Calculated properties

amorphous HfO2 surface bearing 6.7 OH groups per nm², reaction HCOOH → O2CH* + H* (by O-H scission), at a gas pressure of 10 Pa, in a 1.19 nm² simulation cell / transition-state theory on ωB97M-V//r²SCAN+rVV10 (remark: r2SCAN+rVV10 missed its lab check on sticking probabilities; one patch of a glass that a learned potential made; other bonds change too; the product can fall back, so it assumes a further step that takes 1 s; the saddle may be that of another motion; with estimated vibrations) / log10 of the net rate per site in s⁻¹, ignoring competing reactions (150 °C) 3.2 / log10 of the net rate per site in s⁻¹, ignoring competing reactions (250 °C) 0.7 / log10 of the net rate per site in s⁻¹, ignoring competing reactions (350 °C) -1.5 / log10 of the net rate per site in s⁻¹, ignoring competing reactions (450 °C) -3.2